HISS+SOC run on SbSeCl (space group C2) (remark: doubtful: it includes the strain energy of another functional's geometry) finished: relative energy E_rel (reference: P21/m ordering) = 79.25 meV/atom